Calculated properties

rev-vdW-DF2 run on CH3CCHCC on Mo(321) (remark: this method missed its lab check) finished: formation energy (against CH4(g) and H2(g)) = 3.40 eV
transition-state theory on RPBE with r2SCAN+rVV10's prefactor run on single Ag self-adatom on Ag(111) under 1.5% biaxial compression (remark: not checked against measurements; only a scale, as the barrier is under 3 kT) finished: rate per path of hopping in the easiest direction (25 °C) = 2.1e+11 s⁻¹, rate per path of hopping in the easiest direction (100 °C) = 3e+11 s⁻¹, rate per path of hopping in the easiest direction (250 °C) = 4.5e+11 s⁻¹, rate per path of hopping in the easiest direction (400 °C) = 5.7e+11 s⁻¹